Simulation summary

Mg3HfZr5N3 (space group Cm); OFR2 (remark: doubtful: it includes the strain energy of another functional's geometry); ΔH_mix relative to MgZr2N (C2/m) and MgHf2N (C2/m) -0.890 meV/atom